Calculated properties

With HSE06 on r2SCAN geometries, we obtain for a Zn atom (neighbours O at 1.90, 1.94, 2.10 and 2.17 Å; nearest metal Zn at 2.65 Å; 2.21 Å from the defect) at an O vacancy (charge +1; the missing O was bonded to 1 In, 1 Ga and 2 Zn; nearest metals Ga at 1.9 Å, Zn at 2.2 Å, Zn at 2.3 Å, In at 2.5 Å and Zn at 3.3 Å) in amorphous InGaZnO4 (remark: a learned potential made the glass; it may ionize in a larger cell; this form is never the stable one in HSE06) a s-orbital spin population in the atom's PAW sphere of 0.005 electrons, a p contribution to the atom's net spin in its projector augmented-wave (PAW) sphere of 0.005 electrons and a local d spin magnetization in the PAW sphere of 0.008 electrons.